Computed values

compound & symmetry & functional & V/N [Å³/atom] \\
\hline
Cd2SnSe2S2 & P1 & DFT-r2SCAN & 27.4 \\